Calculations on Al₄Sb₃As (P4̄3m) with revPBE+D3(BJ) (remark: doubtful: it includes the strain energy of another functional's geometry) yield an excess enthalpy over a mechanical mixture of F4̄3m AlSb and F4̄3m AlAs of 21.94 meV atom⁻¹.
With rSCAN, we obtain for Al₄SbAs₃ (P4̄3m) (remark: doubtful: it includes the strain energy of another functional's geometry) an excess enthalpy over a mechanical mixture of F4̄3m AlSb and F4̄3m AlAs of 30.96 meV atom⁻¹.
Calculations on Al₂SbAs (P4̄m2) with PBE+D3 yield an excess enthalpy over a mechanical mixture of F4̄3m AlSb and F4̄3m AlAs of 34.02 meV atom⁻¹.